First-principles data

Within r2SCAN meta-GGA, Na₂CoTiO₄ (Imma, #74) is found to have a formation energy of -2.24 eV atom⁻¹. Na₁₃Zn₄As₃ (P3m1, #156) was studied in DFT (PBE), where its mean atomic volume equals 25.0 A^3/atom. Sr2MgOsO6 (I4/m) was studied in r2SCAN meta-GGA, where its site magnetic moment (max.) equals 0.90 μ_B, its volume magnetization μ0M equals 0.19 T, its abs(P(EF)) equals 100 % and its lowest energy among non-FM spin configurations, referenced to FM equals 32 meV per magnetic atom. Rb₃LaBr₆ (R3̄c, #167) was studied in DFT (PBE), where its formation energy equals -1.90 eV atom⁻¹. Within r2SCAN meta-GGA, MnFeIr4 (P4/mmm) is found to have a formation energy of -0.19 eV atom⁻¹. TlAlO₂ (R32, #155) was studied in G0W0 from r2SCAN (with r2SCAN's spin-orbit coupling added), where its calculated lowest direct energy gap at the G0W0 level including spin–orbit interaction equals 4.26 eV and its smallest vertical gap minus band gap by single-shot GW including spin-orbit effects equals 0.31 eV. Within r2SCAN meta-GGA, K₂CuMoF₆ (Fm3̄m, #225) is found to have a theoretical density of 3.91 g/cc and an E_coh per atom of 4.15 eV atom⁻¹. Within r2SCAN+rVV10, KAg₃Cu₂S₃ (P6₃/mcm, #193) is found to have a mean atomic volume of 19.5 A^3/atom. AcMoBO6 (P21) was studied in HSE06 hybrid DFT, where its calculated smallest direct band-gap energy Eg,dir equals 5.52 eV. SrRh₂Cu₃ (P6/mmm, #191) was studied in r2SCAN meta-GGA, where its formation energy equals -0.15 eV atom⁻¹. CaCoF₆ (R3̄, #148) was studied in r2SCAN meta-GGA, where its theoretical density equals 3.38 g/cc, its E_hull (compound itself excluded from the hull) equals -53 meV/atom and its E_coh per atom equals 4.29 eV atom⁻¹. ZrNiAs (Pnma, #62) was studied in r2SCAN meta-GGA, where its mismatch between the occupied Ni d states and those of Cu equals 0.71 eV. Within r2SCAN+rVV10, EuHgSnS₄ (Ama2, #40) is found to have a mean atomic volume of 25.0 A^3/atom. SmZnSi (P63/mmc) was studied in the free ion's multiplets, where its effective magnetic moment of the free f ion at room temperature equals 1.6 μ_B. Within DFT (PBE), LiSr₂IrO₆ (I4/m, #87) is found to have a site magnetic moment (max.) of 0.56 μ_B, a volume magnetization μ0M of 0.00 T, an abs(P(EF)) of 0.0 % and a lowest energy among non-FM spin configurations, referenced to FM of -16 meV per magnetic atom. NiTcI₆ (P4₂/m, #84) was studied in r2SCAN+rVV10, where its magnetic moment equals 0.12 μ_B/atom. Within DFT (PBE), Ge2SiO6 (I-42d) is found to have a theoretical density of 3.07 g/cc, an E_hull (compound itself excluded from the hull) of 12 meV/atom and an E_coh per atom of 5.40 eV atom⁻¹. Within r2SCAN meta-GGA, NdMg₃Pt₃In₃ (P6̄m2, #187) is found to have a formation energy of -0.68 eV atom⁻¹. Mg₂SiS₄ (I4̄, #82) was studied in r2SCAN meta-GGA, where its theoretical density equals 2.18 g/cc, its E_hull (compound itself excluded from the hull) equals 94 meV/atom and its E_coh per atom equals 4.08 eV atom⁻¹. RbKPd₂F₆ (Pmn2₁, #31) was studied in r2SCAN meta-GGA, where its theoretical density equals 4.79 g/cc, its E_hull (compound itself excluded from the hull) equals 3 meV/atom and its E_coh per atom equals 3.64 eV atom⁻¹. Within r2SCAN meta-GGA, PaSb₂ (P4/nmm, #129) is found to have a formation energy of -0.63 eV atom⁻¹. Within DFT (PBE), Rb₂Ni₃Se₄ (P6₃/mmc, #194) is found to have a magnetic moment of 0.00 μ_B/atom. ThCr2Si2-type PuCo₂Si₂ was studied in r2SCAN meta-GGA, where its formation energy equals -0.63 eV atom⁻¹. Within r2SCAN meta-GGA, CsCuF₄ (I4/mcm, #140) is found to have a theoretical density of 3.84 g/cc, an E_hull (compound itself excluded from the hull) of 47 meV/atom and an E_coh per atom of 3.46 eV atom⁻¹. inverse perovskite LiBaF₃ was studied in AFQMC on cohesion (with the RPA's size correction), where its auxiliary-field QMC cohesive energy E_coh equals 5.03 eV atom⁻¹ and its relative correlation contribution to the cohesive energy equals 26 %. Within HSE06 hybrid DFT, Bi₂ZrS₄ (R3̄m, #166) is found to have a calculated VBM–CBM gap of 0.00 eV. Within r2SCAN meta-GGA, (H₃O)CoBr₃ (P6₃, #173) is found to have a mean atomic volume of 18.3 A^3/atom. Rh₃Ga (Pmmn, #59) was studied in DFT (PBE), where its magnetic moment equals 0.00 μ_B/atom. Within r2SCAN meta-GGA, AgAuTe₂Se₂ (P2/c, #13) is found to have a mean atomic volume of 26.7 A^3/atom. Mg₃Pt₅O₁₂ (Immm, #71) was studied in r2SCAN meta-GGA, where its theoretical density equals 9.26 g/cc and its E_coh per atom equals 4.71 eV atom⁻¹. Within r2SCAN meta-GGA, Cr₂VS₃ (P6₃/mcm, #193) is found to have a formation energy of -1.00 eV atom⁻¹. Within r2SCAN meta-GGA, RbScF₄ (Cmc2₁, #36) is found to have a calculated smallest direct band-gap energy Eg,dir of 6.93 eV.